Calculated properties

Ba3SnO4, 2D sheet, uniaxially strained by +1% along a shortest lattice vector by LAK -> computed bandgap 0.48 eV
PdPtSe2S2, sheet, +2.25% uniaxial strain along a shortest lattice vector, other dimensions held by HSE06@PBE -> valence band maximum below the vacuum level 5.99 eV
Ga2AlAs2Sb (P3m1), uniaxial strain ε = +1% along [11-20] by r2SCAN meta-GGA -> average transverse strain -0.224 %
WSSe (R3m) by PBE+D3(BJ) -> length of lattice vector a 3.220 Å, cell length c 18.62 Å, density 8.784 g/cc, mean nearest-neighbour (NN) spacing 2.453 Å
InGaS2, sheet by GGA-PBEsol -> wavenumber of the lowest-lying optical phonon at the Brillouin zone centre (negative if imaginary) 53.37 cm-1
TaNb6C7 (P-6m2) by GGA-PBE -> V/N 11.6 Å³ per atom
Ga3PAs2 (Imm2), -0.75% uniaxial strain along [001] by GGA-PBE -> length of lattice vector a 4.014 Å, b lattice parameter 12.04 Å, cell length c 5.619 Å, density 4.769 g/cc, mean nearest-neighbour (NN) spacing 2.419 Å, minimum first-shell coordination distance d_min of As 2.471 Å
ordered Ta0.5Nb0.5C (P-6m2) by GGA-PBE -> mean density of states in a window of roughly ±0.2 eV centred on EF 0.433 states/eV per atom, mean carrier speed at the Fermi energy 6.096 10⁵ m/s